When a complex of a substitutional vanadium impurity at the Si site and a substitutional F impurity at the C site in 4H-SiC (4H polytype, charge +3, spin 1/2, on the quasi-cubic site of C and the quasi-cubic site of Si, about C1 symmetry, nucleus: C with 3 Si at 1.86 to 1.89 Å and 1 V at 1.91 Å, 1.91 Å from the atom with the most spin) is calculated with HSE, the isotropic ¹³C hyperfine coupling constant is -15.6 MHz, the axial component b of the carbon-13 hyperfine tensor (A∥ = a + 2b) is 1.81 MHz, the Voronoi spin population of the atom is -0.015 electrons, the PAW-sphere s spin population of the atom is -0.003 electrons and the l = 1 component of the spin population in the atom's PAW sphere is -0.015 electrons. We ran DD-PBE0 on HSE06 geometries on a Sn-vacancy complex (V_{C}–Sn_{C}) in C (#227) (charge -1, spin 1/2, about C2h symmetry, nucleus: C with 4 C at 1.52 to 1.56 Å, 1.52 Å from the atom with the most spin, mean of 4 alike) and found that its isotropic ¹³C hyperfine coupling constant is -7.82 MHz, its axial component b of the carbon-13 hyperfine tensor (A∥ = a + 2b) is 1.31 MHz and its Voronoi spin population of the atom is 0.004 electrons.